| Formula | Symmetry | System | Functional | Remark | Formation energy per atom [eV per atom] |
|---|---|---|---|---|---|
| SnHf2Se5Te | Cm | two-dimensional crystal, 1 ML | r2SCAN+D3(BJ) | - | -1.00 |
| Ta4OsRu3 intermetallic | C2 | - | DFT-r2SCAN | - | -0.27 |
| Ba3CaLa2Nb2O12 | Pm | - | DFT-PBEsol | - | -3.12 |
| TiSTe | P2/m | - | HSE06+D3(BJ) | doubtful: it includes the strain energy of another functional's geometry | -1.18 |
| Zn4Rh2GeSi | P-6m2 | - | r2SCAN+SOC | doubtful: it includes the strain energy of another functional's geometry | -0.37 |
| Ga3AlN3P | Pm | - | DFT-r2SCAN | - | -0.60 |
| Ti4C3Bi | P63/mmc | - | PET-OMat-S (machine-learned potential) | - | -0.72 |
| cadmium tin oxide (CdSn7O8) | Pmm2 | - | DFT-r2SCAN | doubtful: it includes the strain energy of another functional's geometry | -1.31 |